Formula & Space group & Case & Functional & Result \\
\hline
InGaO$_{3}$(0001) & R$\bar{3}$ & 9.4 Å film & DFT-PBEsol & ionisation energy 6.43 eV \\
Ni2CuAg3 & Amm2 & - & DFT-PBEsol & mean Ag–neighbor distance (12 nearest neighbors) 2.717 Å \\
CrMnAs$_{2}$ & - & (010) surface slab, about 12 Å thick (on the ordered crystal's own axes), with V for the outermost Cr & DFT-PBEsol & calculated E$_{g}$ 0.00 eV \\
MgZn4S5 & - & (11-20) film, about 8 Å thick (on the ordered crystal's own axes), with Te for the outermost S & HSE06@PBE & ionisation energy 6.17 eV \\